Relaxed structures from a DFT study of an O vacancy near the interface of SiO2 on Si(111)

They can include metastable forms and reference structures, such as a clean host or a free molecule. Learned potentials proposed many of the starting structures, and made any amorphous part.

A periodic cell (H6O84Si182, charge +2), relaxed in r2SCAN:
272
Lattice="11.5491 0 0 0 13.3358 0 -0.2515 0.7446 30.4363" pbc="T T T"
Si 9.554 3.608 0.546
Si 7.612 0.17 0.608
Si 11.444 0.263 0.641
Si 2.005 3.428 0.635
Si 9.587 10.232 0.636
Si 3.795 0.373 0.709
Si 0.052 6.869 0.705
Si 3.779 6.916 0.714
Si 1.862 10.256 0.683
Si 5.619 10.308 0.658
Si 5.701 3.587 0.774
Si 7.639 6.833 0.829
Si 7.606 9.149 1.349
Si 7.668 2.437 1.373
Si 11.503 2.497 1.382
Si 1.867 12.509 1.393
Si 9.557 12.452 1.446
Si 1.932 5.688 1.458
Si 9.638 5.789 1.483
Si 3.767 9.14 1.503
Si 11.508 9.117 1.459
Si 5.683 12.503 1.483
Si 5.687 5.799 1.57
Si 3.853 2.484 1.702
Si 7.616 9.145 3.744
Si 7.645 2.457 3.762
Si 11.483 2.485 3.769
Si 1.877 5.755 3.823
Si 9.588 5.791 3.832
Si 3.773 9.139 3.846
Si 11.475 9.128 3.811
Si 1.849 12.488 3.774
Si 5.685 12.485 3.836
Si 9.546 12.469 3.801
Si 5.688 5.807 3.899
Si 3.79 2.475 3.996
Si 1.831 1.354 4.639
Si 9.568 1.364 4.587
Si 7.648 4.683 4.598
Si 11.5 4.68 4.637
Si 1.853 8.002 4.599
Si 5.715 8.049 4.629
Si 9.54 8.034 4.594
Si 3.76 11.374 4.623
Si 7.623 11.357 4.593
Si 11.482 11.364 4.59
Si 5.746 1.357 4.658
Si 3.785 4.705 4.717
Si 1.824 1.355 7
Si 5.715 1.359 7.004
Si 9.548 1.368 6.956
Si 3.77 4.703 7.045
Si 7.631 4.7 6.96
Si 11.479 4.693 6.989
Si 1.843 8.02 6.956
Si 5.703 8.047 6.985
Si 9.536 8.036 6.966
Si 3.757 11.372 6.985
Si 7.619 11.359 6.957
Si 11.463 11.368 6.952
Si 7.639 0.242 7.769
Si 11.45 0.244 7.787
Si 3.771 0.262 7.787
Si 1.843 3.581 7.8
Si 5.719 3.591 7.775
Si 9.549 3.59 7.764
Si 3.775 6.938 7.781
Si 7.62 6.925 7.782
Si 11.471 6.927 7.763
Si 1.829 10.246 7.754
Si 5.695 10.271 7.777
Si 9.547 10.261 7.768
Si 11.431 0.248 10.149
Si 1.831 3.589 10.15
Si 5.711 3.596 10.121
Si 9.534 3.604 10.118
Si -0.079 6.934 10.124
Si 3.763 6.932 10.129
Si 1.809 10.244 10.111
Si 5.686 10.272 10.137
Si 9.535 10.269 10.137
Si 7.614 13.581 10.123
Si 3.757 0.267 10.155
Si 7.606 6.936 10.152
Si 3.786 2.514 10.92
Si 7.631 2.467 10.91
Si 11.442 2.483 10.918
Si 1.849 5.818 10.932
Si 5.677 5.809 10.937
Si 9.551 5.836 10.914
Si 3.75 9.161 10.894
Si 7.619 9.171 10.944
Si 1.821 12.464 10.901
Si 5.692 12.491 10.948
Si 11.444 9.144 10.961
Si 9.511 12.482 10.981
Si 3.73 9.162 13.234
Si 1.799 12.453 13.247
Si 3.787 2.545 13.271
Si 7.63 2.466 13.26
Si 11.43 2.489 13.265
Si 1.849 5.818 13.293
Si 5.657 5.801 13.299
Si 9.557 5.851 13.265
Si 11.417 9.138 13.34
Si 7.611 9.184 13.312
Si 5.674 12.498 13.314
Si 9.468 12.496 13.358
Si 1.857 1.378 13.889
Si 7.646 4.705 13.967
Si 5.667 8.057 13.977
Si 5.694 1.408 14.075
Si -0.078 4.712 14.061
Si 1.84 8.042 14.079
Si 3.74 11.37 14.052
Si 11.404 11.38 14.095
Si 9.535 1.392 14.167
Si 3.741 4.735 14.227
Si 9.486 8.037 14.191
Si 7.555 11.379 14.232
Si 1.876 1.353 16.175
Si 7.662 4.672 16.277
Si 5.643 8.057 16.289
Si 5.67 1.42 16.423
Si -0.06 4.732 16.408
Si 1.831 8.045 16.429
Si 3.693 11.36 16.397
Si 11.325 11.375 16.447
Si 9.536 1.417 16.565
Si 9.437 7.99 16.599
Si 3.717 4.74 16.677
Si 7.481 11.377 16.659
Si 1.728 10.288 17.13
Si 0.013 13.629 17.108
Si 3.751 13.598 17.09
Si 1.76 3.453 17.223
Si 5.768 3.661 17.189
Si 7.416 6.817 17.184
Si -0.076 6.947 17.227
Si 9.591 3.695 17.294
Si 3.81 7.068 17.349
Si 5.511 10.169 17.324
Si 7.553 13.678 17.323
Si 9.433 10.235 17.373
H 3.7 13.618 18.57
O 6.865 6.497 18.721
O 0.433 13.781 18.697
O 1.439 2.977 18.782
O 6.131 3.887 18.785
O 1.631 10.312 18.755
O 7.353 0.586 18.939
O 9.729 3.918 18.926
O 4.075 7.462 18.945
O 5.191 9.862 18.928
O 9.472 10.183 19.02
Si 1.077 1.623 19.618
Si 0.162 6.836 19.561
Si 6.541 5.196 19.666
H 1.226 5.868 19.907
Si 4.491 8.736 19.905
O 10.261 6.271 20.106
O 0.566 8.311 20.154
Si 1.575 9.592 20.198
O 2.406 1.059 20.329
Si 9.506 4.83 20.268
O 7.843 11.799 20.344
Si 7.742 13.42 20.437
O 7.911 4.939 20.465
Si 8.815 10.509 20.47
O 3.102 9.218 20.579
O -0.034 1.931 20.736
O 5.289 5.402 20.671
O 9.216 0.653 20.779
O 7.941 9.272 21.021
O 5.506 8.467 21.153
O 1.048 10.701 21.23
O 4.783 1.236 21.326
O 9.981 10.768 21.534
Si 10.547 0.975 21.619
O 10.048 4.157 21.607
Si 3.218 1.408 21.677
Si 6.693 9.154 22.049
O 11.335 12.949 21.966
Si 6.177 0.832 22.058
O 2.885 2.928 22.141
Si -0.166 11.337 22.07
Si 5.218 5.546 22.283
O 6.677 6.127 22.649
O 1.416 6.772 22.595
O 6.262 10.613 22.585
O 3.982 6.496 22.747
O 10.171 1.875 22.916
O 6.728 2.079 22.945
O 2.751 13.758 22.885
Si 10.559 3.459 22.958
H 0.596 7.088 22.981
O 0.587 3.611 23.071
O 5.171 4.14 23.075
O 5.831 13.048 23.164
O 7.136 8.426 23.446
Si 2.114 3.426 23.487
Si 2.609 6.353 23.614
O 0.019 10.883 23.594
Si 6.105 11.622 23.829
Si 6.139 3.194 23.954
Si 7.046 6.911 23.999
O 2.608 4.816 24.091
O 9.961 4.193 24.255
Si 2.293 0.732 24.419
O 2.34 2.327 24.648
O 7.4 3.938 24.62
O 0.766 13.619 24.638
O 8.417 6.331 24.658
O 4.857 11.217 24.754
O 7.402 11.719 24.811
H 9.887 13.027 24.846
O 2.347 10.907 24.936
O 5.801 6.652 25.024
O 2.412 7.173 25.003
Si 0.765 10.614 24.991
Si 8.705 4.77 25.061
O 5.234 2.635 25.19
O 0.619 9.054 25.328
O 3.291 13.305 25.435
Si 3.574 11.717 25.584
Si 11.133 13.073 25.605
Si 1.507 7.946 26.09
O 0.085 11.593 26.087
Si 7.599 11.941 26.403
O 9.012 4.622 26.644
Si 5.731 6.205 26.583
Si 5.146 3.122 26.741
O 5.778 4.614 26.817
O 7.608 13.506 26.804
O 10.925 0.692 26.883
O 0.383 7.112 26.938
O 8.992 11.246 26.854
O 7.05 6.894 27.176
O 2.514 8.576 27.195
O 6.418 11.235 27.226
O 3.812 11.416 27.161
O 4.385 6.73 27.28
O 3.675 3.167 27.405
O 5.974 2.079 27.646
O 10.952 3.187 27.823
O 10.664 9.338 27.807
Si 7.348 1.299 27.926
O 1.563 1.746 27.895
O 8.539 2.36 27.884
Si 9.418 3.7 27.904
Si -0.038 1.673 28.004
Si 3.812 8.048 27.998
O 4.958 9.181 27.982
Si 5.074 10.792 27.959
O 9.501 7.005 28.066
Si 10.937 7.746 28.052
Si 9.323 10.22 28.051
O 8.083 9.176 28.177
Si 7.994 7.564 28.259
Si 2.747 2.592 28.585
O 9.212 4.448 29.336
O 11.08 1.055 29.442
O 9.441 11.059 29.432
O 7.29 14.002 29.418
O 2.104 3.81 29.487
O 0.04 7.555 29.518
O 3.431 7.676 29.517
O 5.12 11.3 29.489
O 3.56 1.551 29.55
H 1.628 10.949 29.629
H 5.294 4.355 29.727
O 7.322 7.2 29.672

A periodic cell (H6O84Si182), relaxed in r2SCAN:
272
Lattice="11.5491 0 0 0 13.3358 0 -0.2515 0.7446 30.4363" pbc="T T T"
Si 7.617 0.171 0.624
Si 9.558 3.608 0.561
Si 11.45 0.265 0.658
Si 3.803 0.373 0.726
Si 2.007 3.435 0.653
Si 0.052 6.872 0.718
Si 3.784 6.919 0.73
Si 9.589 10.232 0.65
Si 1.866 10.258 0.7
Si 5.626 10.305 0.675
Si 5.7 3.584 0.789
Si 7.641 6.836 0.841
Si 7.662 2.437 1.377
Si 11.499 2.496 1.386
Si 7.601 9.146 1.354
Si 1.865 12.509 1.399
Si 9.553 12.451 1.449
Si 1.924 5.692 1.457
Si 9.629 5.789 1.485
Si 3.764 9.139 1.511
Si 11.502 9.116 1.463
Si 5.679 12.499 1.484
Si 5.683 5.797 1.572
Si 3.841 2.48 1.71
Si 7.649 2.458 3.772
Si 11.487 2.486 3.78
Si 1.881 5.758 3.829
Si 9.592 5.792 3.84
Si 7.62 9.146 3.755
Si 11.48 9.13 3.82
Si 1.853 12.49 3.784
Si 5.69 12.486 3.842
Si 9.55 12.469 3.809
Si 5.692 5.807 3.906
Si 3.777 9.142 3.858
Si 3.795 2.476 4.007
Si 1.829 1.354 4.64
Si 9.565 1.362 4.588
Si 7.645 4.683 4.598
Si 11.497 4.681 4.638
Si 1.85 8.002 4.599
Si 5.712 8.046 4.63
Si 9.538 8.032 4.594
Si 3.759 11.375 4.625
Si 7.621 11.356 4.593
Si 11.48 11.364 4.591
Si 5.742 1.356 4.66
Si 3.781 4.704 4.717
Si 1.828 1.356 7.005
Si 5.72 1.359 7.009
Si 9.551 1.368 6.96
Si 3.773 4.705 7.049
Si 7.635 4.7 6.964
Si 11.482 4.694 6.993
Si 1.847 8.021 6.96
Si 5.706 8.048 6.99
Si 9.54 8.037 6.969
Si 3.761 11.374 6.99
Si 7.623 11.361 6.961
Si 11.467 11.369 6.957
Si 7.636 0.241 7.769
Si 11.449 0.243 7.785
Si 3.77 0.262 7.787
Si 1.841 3.58 7.798
Si 5.717 3.59 7.773
Si 9.547 3.59 7.762
Si 3.772 6.937 7.78
Si 7.618 6.924 7.779
Si 11.469 6.926 7.761
Si 1.828 10.245 7.75
Si 5.694 10.27 7.775
Si 9.545 10.259 7.767
Si 7.618 0.247 10.126
Si 5.714 3.596 10.122
Si 9.538 3.604 10.119
Si -0.076 6.935 10.126
Si 3.766 6.933 10.132
Si 1.814 10.246 10.111
Si 5.69 10.273 10.139
Si 9.539 10.27 10.14
Si 11.435 0.249 10.151
Si 3.761 0.268 10.158
Si 1.835 3.59 10.151
Si 7.61 6.936 10.153
Si 3.783 2.513 10.916
Si 7.629 2.467 10.906
Si 11.44 2.482 10.914
Si 1.846 5.816 10.928
Si 5.676 5.809 10.931
Si 9.549 5.834 10.91
Si 3.748 9.16 10.89
Si 7.617 9.169 10.94
Si 1.82 12.464 10.896
Si 5.69 12.49 10.944
Si 11.443 9.143 10.956
Si 9.508 12.481 10.976
Si 3.734 9.164 13.233
Si 1.803 12.455 13.246
Si 3.791 2.544 13.271
Si 7.634 2.469 13.259
Si 11.434 2.49 13.264
Si 1.852 5.82 13.293
Si 5.662 5.803 13.296
Si 9.559 5.851 13.266
Si 11.422 9.141 13.338
Si 7.613 9.184 13.311
Si 5.677 12.499 13.314
Si 9.474 12.496 13.357
Si 1.854 1.378 13.882
Si 7.641 4.705 13.96
Si 5.664 8.056 13.969
Si 3.738 11.369 14.046
Si 5.692 1.407 14.064
Si -0.081 4.711 14.055
Si 1.836 8.041 14.069
Si 11.401 11.38 14.085
Si 9.531 1.391 14.157
Si 3.738 4.733 14.215
Si 9.484 8.037 14.18
Si 7.553 11.378 14.221
Si 1.878 1.357 16.17
Si 7.665 4.678 16.275
Si 5.648 8.059 16.286
Si 5.678 1.423 16.417
Si -0.057 4.729 16.407
Si 1.841 8.049 16.425
Si 3.697 11.361 16.396
Si 11.333 11.379 16.443
Si 9.543 1.417 16.562
Si 9.44 7.996 16.594
Si 3.725 4.741 16.671
Si 7.487 11.376 16.653
Si 1.723 10.287 17.116
Si 0.007 13.631 17.097
Si 3.75 13.6 17.074
Si 1.76 3.454 17.211
Si 5.763 3.66 17.175
Si 7.413 6.818 17.171
Si -0.08 6.948 17.209
Si 9.583 3.691 17.278
Si 3.806 7.064 17.334
Si 5.508 10.169 17.31
Si 7.55 13.675 17.306
Si 9.43 10.239 17.359
H 3.697 13.625 18.555
O 6.865 6.499 18.719
O 1.626 10.31 18.749
O 0.429 13.779 18.694
O 1.448 2.975 18.781
O 6.125 3.884 18.78
O 7.354 0.58 18.933
O 9.723 3.912 18.919
O 4.073 7.459 18.94
O 5.196 9.862 18.924
O 9.468 10.19 19.017
Si 0.157 6.834 19.536
Si 1.081 1.62 19.604
Si 6.539 5.195 19.651
H 1.221 5.867 19.892
Si 4.49 8.734 19.889
O 10.263 6.264 20.105
O 0.566 8.303 20.151
Si 1.575 9.585 20.183
O 2.405 1.054 20.331
Si 9.501 4.825 20.253
O 7.844 11.802 20.364
Si 7.744 13.425 20.426
O 7.907 4.938 20.462
Si 8.815 10.509 20.463
O 3.102 9.215 20.574
O -0.022 1.928 20.737
O 5.292 5.4 20.669
O 9.218 0.657 20.778
O 7.94 9.274 21.022
O 5.501 8.468 21.149
O 1.049 10.689 21.228
O 4.782 1.246 21.336
O 9.981 10.759 21.535
Si 10.554 0.972 21.61
O 10.037 4.149 21.599
Si 3.213 1.409 21.675
Si 6.688 9.151 22.043
O 11.335 12.942 21.961
Si 6.181 0.836 22.054
O 2.874 2.928 22.14
Si -0.164 11.329 22.063
Si 5.221 5.54 22.277
O 1.425 6.774 22.594
O 6.259 10.606 22.593
O 6.679 6.116 22.655
O 3.988 6.492 22.753
O 10.182 1.869 22.913
Si 10.551 3.457 22.949
O 2.75 13.761 22.888
O 6.728 2.075 22.957
H 0.605 7.099 22.969
O 0.578 3.627 23.073
O 5.168 4.134 23.072
O 5.836 13.045 23.155
O 7.133 8.419 23.441
Si 2.104 3.429 23.484
Si 2.613 6.352 23.616
O 0.024 10.883 23.591
Si 6.108 11.623 23.83
Si 6.132 3.193 23.961
Si 7.045 6.907 24
O 2.607 4.815 24.09
O 9.946 4.184 24.247
Si 2.289 0.734 24.42
O 2.327 2.329 24.645
O 7.39 3.941 24.629
O 0.765 13.614 24.641
O 8.417 6.328 24.659
O 4.856 11.227 24.754
O 7.402 11.723 24.814
O 2.35 10.915 24.938
H 9.888 13.031 24.853
O 5.802 6.653 25.029
O 2.412 7.169 25.007
Si 0.768 10.616 24.988
Si 8.701 4.767 25.067
O 5.223 2.637 25.194
O 0.629 9.054 25.323
O 3.291 13.311 25.437
Si 3.576 11.724 25.591
Si 11.133 13.074 25.613
Si 1.508 7.945 26.096
O 0.084 11.59 26.085
Si 7.6 11.945 26.409
O 9.019 4.622 26.645
Si 5.731 6.204 26.59
Si 5.139 3.121 26.75
O 5.772 4.612 26.817
O 7.606 13.511 26.806
O 10.933 0.69 26.891
O 0.38 7.116 26.939
O 8.993 11.25 26.858
O 7.054 6.885 27.18
O 2.516 8.575 27.197
O 6.414 11.241 27.224
O 3.814 11.423 27.165
O 4.384 6.731 27.282
O 3.67 3.166 27.413
O 5.972 2.075 27.644
O 10.95 3.183 27.82
O 10.661 9.339 27.8
Si 7.347 1.3 27.937
O 1.565 1.75 27.899
O 8.534 2.366 27.872
Si 9.419 3.702 27.914
Si -0.035 1.673 28.02
Si 3.815 8.05 28.008
O 4.961 9.183 27.961
Si 5.076 10.794 27.969
O 9.501 7.006 28.064
Si 10.936 7.749 28.061
Si 9.321 10.22 28.057
O 8.08 9.175 28.156
Si 7.993 7.564 28.265
Si 2.746 2.593 28.606
O 9.211 4.447 29.34
O 9.434 11.051 29.436
O 7.295 14.006 29.423
O 11.08 1.055 29.45
O 2.1 3.812 29.494
O 0.039 7.561 29.521
O 3.44 7.687 29.523
O 5.122 11.29 29.496
O 3.561 1.548 29.556
H 1.636 10.948 29.644
H 5.291 4.353 29.741
O 7.318 7.212 29.674

A periodic cell (H6O84Si182), relaxed in HSE06:
272
Lattice="11.5491 0 0 0 13.3358 0 -0.2515 0.7446 30.4363" pbc="T T T"
Si 7.615 0.186 0.643
Si 9.562 3.607 0.565
Si 11.453 0.269 0.676
Si 2.01 3.442 0.676
Si 0.049 6.881 0.73
Si 3.783 6.926 0.738
Si 9.585 10.234 0.67
Si 1.861 10.267 0.727
Si 5.618 10.312 0.686
Si 3.801 0.382 0.751
Si 5.702 3.591 0.819
Si 7.642 6.847 0.861
Si 7.665 2.447 1.401
Si 11.5 2.501 1.403
Si 7.595 9.156 1.377
Si 1.865 12.517 1.424
Si 1.922 5.701 1.465
Si 9.629 5.79 1.494
Si 3.76 9.144 1.525
Si 11.499 9.122 1.484
Si 5.679 12.505 1.496
Si 9.552 12.457 1.458
Si 5.683 5.807 1.586
Si 3.842 2.488 1.733
Si 7.649 2.465 3.789
Si 11.485 2.492 3.792
Si 1.879 5.766 3.836
Si 9.591 5.796 3.848
Si 11.476 9.135 3.837
Si 7.616 9.153 3.771
Si 1.851 12.497 3.802
Si 9.548 12.476 3.818
Si 5.689 5.815 3.918
Si 3.775 9.148 3.87
Si 5.688 12.491 3.853
Si 3.793 2.482 4.027
Si 9.565 1.367 4.599
Si 7.643 4.691 4.607
Si 11.496 4.687 4.646
Si 1.848 8.007 4.608
Si 9.535 8.036 4.602
Si 5.708 8.053 4.642
Si 3.758 11.38 4.635
Si 7.619 11.364 4.604
Si 11.476 11.37 4.601
Si 1.826 1.361 4.654
Si 5.741 1.361 4.669
Si 3.778 4.712 4.725
Si 1.823 1.362 7.014
Si 5.717 1.364 7.015
Si 9.548 1.373 6.967
Si 7.631 4.707 6.969
Si 11.479 4.7 6.998
Si 1.843 8.026 6.966
Si 9.535 8.041 6.975
Si 5.702 8.054 6.998
Si 3.758 11.38 6.997
Si 7.62 11.367 6.968
Si 11.462 11.375 6.964
Si 3.769 4.711 7.055
Si 7.634 0.247 7.772
Si 11.445 0.248 7.791
Si 3.766 0.267 7.79
Si 1.837 3.586 7.802
Si 5.713 3.595 7.773
Si 9.543 3.595 7.764
Si 3.769 6.942 7.784
Si 7.615 6.929 7.784
Si 11.465 6.931 7.764
Si 1.824 10.25 7.753
Si 5.691 10.276 7.779
Si 9.541 10.264 7.769
Si 7.613 0.252 10.126
Si 5.71 3.601 10.12
Si 9.532 3.61 10.118
Si -0.081 6.94 10.126
Si 3.761 6.938 10.131
Si 1.808 10.251 10.11
Si 5.685 10.279 10.139
Si 9.534 10.274 10.139
Si 3.756 0.273 10.158
Si 11.43 0.254 10.152
Si 1.831 3.595 10.151
Si 7.605 6.941 10.153
Si 3.78 2.518 10.912
Si 7.624 2.472 10.902
Si 11.434 2.487 10.91
Si 1.841 5.821 10.924
Si 5.67 5.813 10.926
Si 9.543 5.839 10.908
Si 3.743 9.165 10.885
Si 7.612 9.174 10.935
Si 1.815 12.468 10.893
Si 5.685 12.496 10.94
Si 11.437 9.147 10.953
Si 9.504 12.486 10.972
Si 3.727 9.168 13.225
Si 1.796 12.458 13.24
Si 3.787 2.55 13.264
Si 7.628 2.473 13.252
Si 11.426 2.495 13.257
Si 1.845 5.824 13.285
Si 5.655 5.806 13.288
Si 9.553 5.856 13.261
Si 11.415 9.145 13.332
Si 7.607 9.187 13.302
Si 5.67 12.506 13.306
Si 9.467 12.501 13.348
Si 1.848 1.383 13.865
Si 7.634 4.709 13.95
Si -0.087 4.715 14.046
Si 5.658 8.059 13.956
Si 3.732 11.373 14.034
Si 5.687 1.412 14.059
Si 9.525 1.395 14.149
Si 1.83 8.045 14.058
Si 11.394 11.384 14.075
Si 3.732 4.739 14.205
Si 9.477 8.041 14.173
Si 7.545 11.382 14.204
Si 1.873 1.363 16.151
Si 7.655 4.681 16.263
Si 5.642 8.063 16.27
Si 5.672 1.43 16.411
Si -0.062 4.733 16.395
Si 1.832 8.054 16.409
Si 3.688 11.366 16.38
Si 11.322 11.384 16.431
Si 9.535 1.421 16.55
Si 9.431 8.001 16.583
Si 7.476 11.38 16.627
Si 3.717 4.75 16.654
Si 1.714 10.291 17.097
Si 0.004 13.638 17.077
Si 3.742 13.604 17.053
Si 1.757 3.457 17.195
Si 5.754 3.67 17.167
Si 7.405 6.82 17.156
Si -0.086 6.952 17.195
Si 9.576 3.696 17.259
Si 3.801 7.072 17.318
Si 5.501 10.173 17.288
Si 9.415 10.246 17.345
Si 7.544 13.673 17.294
H 3.682 13.626 18.533
O 6.859 6.502 18.701
O 1.617 10.31 18.727
O 0.439 13.787 18.669
O 1.454 2.974 18.762
O 6.106 3.902 18.77
O 7.348 0.553 18.921
O 9.712 3.924 18.895
O 4.073 7.471 18.92
O 5.198 9.866 18.901
O 9.432 10.21 19
Si 0.16 6.837 19.523
Si 1.09 1.619 19.584
Si 6.534 5.206 19.641
H 1.228 5.875 19.875
Si 4.492 8.745 19.869
O 10.273 6.26 20.092
O 0.574 8.306 20.131
Si 9.499 4.83 20.232
Si 1.576 9.59 20.161
O 2.416 1.061 20.312
O 7.907 4.952 20.439
O 7.855 11.814 20.403
Si 7.742 13.433 20.422
O 3.104 9.229 20.546
Si 8.81 10.511 20.46
O -0.013 1.911 20.719
O 5.3 5.405 20.677
O 9.211 0.683 20.754
O 7.928 9.282 21.016
O 5.496 8.483 21.135
O 1.053 10.694 21.205
O 4.778 1.239 21.346
O 9.995 10.721 21.517
Si 10.55 0.968 21.587
O 10.025 4.139 21.572
Si 3.208 1.407 21.666
O 11.303 12.925 21.941
Si 6.684 9.148 22.039
Si -0.164 11.316 22.045
Si 6.18 0.836 22.057
O 2.866 2.924 22.13
Si 5.224 5.531 22.286
O 1.44 6.792 22.593
O 6.253 10.586 22.621
O 6.68 6.098 22.67
O 3.996 6.482 22.772
O 10.185 1.866 22.889
Si 10.543 3.454 22.922
O 2.731 13.763 22.873
O 6.714 2.067 22.976
O 0.567 3.635 23.043
H 0.627 7.133 22.964
O 5.169 4.125 23.075
O 5.854 13.03 23.142
O 7.147 8.401 23.421
Si 2.087 3.427 23.465
Si 2.612 6.349 23.619
O 0.042 10.871 23.57
Si 6.107 11.619 23.841
Si 6.128 3.191 23.975
Si 7.054 6.9 24.003
O 2.588 4.809 24.074
O 9.934 4.173 24.221
Si 2.272 0.733 24.404
O 2.297 2.327 24.624
O 7.388 3.933 24.641
O 0.757 13.601 24.635
O 8.421 6.316 24.662
O 4.849 11.243 24.761
O 7.391 11.727 24.836
O 2.347 10.918 24.95
H 9.876 13.059 24.88
O 5.82 6.674 25.044
O 2.395 7.148 25.016
Si 0.768 10.61 24.975
Si 8.706 4.755 25.063
O 5.216 2.651 25.211
O 0.635 9.049 25.312
O 3.278 13.319 25.419
Si 3.568 11.737 25.593
Si 11.134 13.07 25.62
Si 1.497 7.938 26.098
O 0.066 11.575 26.064
Si 7.583 11.949 26.43
O 9.043 4.607 26.637
Si 5.734 6.22 26.599
Si 5.137 3.137 26.764
O 5.761 4.63 26.821
O 7.582 13.511 26.831
O 10.974 0.669 26.914
O 0.363 7.127 26.946
O 8.976 11.264 26.884
O 7.054 6.882 27.206
O 2.501 8.561 27.203
O 6.4 11.242 27.239
O 3.808 11.454 27.169
O 4.388 6.749 27.286
O 3.676 3.178 27.442
O 5.979 2.1 27.654
O 10.957 3.168 27.823
O 10.647 9.345 27.805
Si 7.344 1.313 27.95
O 1.579 1.761 27.926
O 8.543 2.359 27.858
Si 9.43 3.691 27.912
Si -0.017 1.666 28.037
Si 3.804 8.056 28.015
O 4.929 9.204 27.964
Si 5.057 10.809 27.979
O 9.496 7.013 28.083
Si 10.927 7.76 28.072
Si 9.31 10.223 28.07
O 8.073 9.177 28.154
Si 7.992 7.571 28.281
Si 2.754 2.607 28.633
O 9.22 4.423 29.345
O 7.294 14.044 29.443
O 11.1 1.06 29.47
O 2.106 3.823 29.52
O 0.025 7.582 29.533
O 3.446 7.693 29.533
O 9.425 11.034 29.458
O 5.112 11.291 29.509
O 3.561 1.562 29.587
O 7.326 7.235 29.695
H 1.627 10.966 29.672
H 5.297 4.357 29.773
